formula	space group	theory	result
orthorhombic BaSc2Se4	Cmcm	r2SCAN+rVV10	minimum scandium–selenium bond distance d_min 2.62 angstrom; minimum barium–selenium bond distance d_min 3.17 angstrom
Rb3KMg2Sn2	Pm	r²SCAN	minimum magnesium–tin bond distance d_min 2.78 angstrom; minimum potassium–tin bond distance d_min 3.84 angstrom; minimum rubidium–potassium bond distance d_min 3.87 angstrom; minimum Rb–Rb interatomic distance 3.87 angstrom
triclinic Rb5AlMo4O16	P1	r²SCAN	minimum molybdenum–oxygen bond distance d_min 1.70 angstrom; minimum aluminum–oxygen bond distance d_min 1.73 angstrom; minimum rubidium–oxygen bond distance d_min 2.71 angstrom
rhombohedral PbAt2	R-3m	r2SCAN+rVV10	minimum lead–astatine bond distance d_min 3.31 angstrom
rhombohedral Rb2PbPuO6	R-3m	r²SCAN	minimum plutonium–oxygen bond distance d_min 1.96 angstrom; minimum lead–oxygen bond distance d_min 2.21 angstrom; minimum rubidium–oxygen bond distance d_min 3.00 angstrom
CeY2NpO8	Pmmm	r²SCAN	minimum neptunium–oxygen bond distance d_min 2.14 angstrom; minimum cerium–oxygen bond distance d_min 2.32 angstrom; minimum yttrium–oxygen bond distance d_min 2.32 angstrom
orthorhombic Mg2InSn2	Cmmm	r²SCAN	minimum magnesium–indium bond distance d_min 3.05 angstrom; minimum magnesium–tin bond distance d_min 3.10 angstrom
tetragonal SrAuIn2Ge	I4mm	r²SCAN	minimum gold–germanium bond distance d_min 2.52 angstrom; minimum gold–indium bond distance d_min 2.80 angstrom; minimum strontium–germanium bond distance d_min 3.43 angstrom
Na2CdGeSe4	C2	r2SCAN+rVV10	minimum germanium–selenium bond distance d_min 2.35 angstrom; minimum cadmium–selenium bond distance d_min 2.62 angstrom; minimum sodium–selenium bond distance d_min 2.78 angstrom
monoclinic Rb2MnSc2Te6	C2/m	r2SCAN+rVV10	minimum manganese–tellurium bond distance d_min 2.77 angstrom; minimum scandium–tellurium bond distance d_min 2.91 angstrom; minimum rubidium–tellurium bond distance d_min 3.59 angstrom
tetragonal SrRhZn2Ga	P4/mmm	r²SCAN	minimum rhodium–gallium bond distance d_min 2.36 angstrom; minimum rhodium–zinc bond distance d_min 2.41 angstrom; minimum strontium–zinc bond distance d_min 3.37 angstrom
tetragonal Cs8Au5I	I-4	r²SCAN	minimum cesium–gold bond distance d_min 3.63 angstrom; minimum cesium–iodine bond distance d_min 3.79 angstrom
monoclinic AlP3O9	Cc	r²SCAN	minimum phosphorus–oxygen bond distance d_min 1.48 angstrom; minimum aluminum–oxygen bond distance d_min 1.86 angstrom
rhombohedral Li2CaHgCl6	R3	r²SCAN	minimum lithium–chlorine bond distance d_min 2.47 angstrom; minimum mercury–chlorine bond distance d_min 2.61 angstrom; minimum calcium–chlorine bond distance d_min 2.70 angstrom
orthorhombic La2Co2Sn	Cmmm	r²SCAN	minimum Co–Co interatomic distance 2.26 angstrom; minimum cobalt–tin bond distance d_min 2.98 angstrom; minimum lanthanum–cobalt bond distance d_min 3.10 angstrom
monoclinic KBeH3	P21/c	r²SCAN	minimum beryllium–hydrogen bond distance d_min 1.41 angstrom; minimum potassium–hydrogen bond distance d_min 2.76 angstrom